Computed values

## a-InGaZnO$_{4}$ model prepared by cooling at 270 K/ps, H atom (neighbours Ga at 1.59 Å (which has 4 O), Ga at 1.74 Å (3 O); nearest O at 2.39 and 2.49 Å) at an O vacancy holding one H (charge 0; as H on metal; the missing O was bonded to 1 In and 2 Ga; nearest metals Ga at 1.7 Å, Ga at 1.7 Å, Zn at 2.9 Å, In at 3.4 Å and Zn at 3.5 Å)
HSE06 on r2SCAN geometries results
remark: not checked against measurements; a learned potential made the glass; this form is never the stable one in HSE06
isotropic hyperfine coupling a$_{iso}$(¹H): 2.8 MHz
¹H hyperfine coupling tensor principal component (smallest in magnitude): 1.8 MHz
principal ¹H hyperfine coupling constant of intermediate magnitude: 2.1 MHz
largest-magnitude eigenvalue of the ¹H hyperfine matrix: 4.4 MHz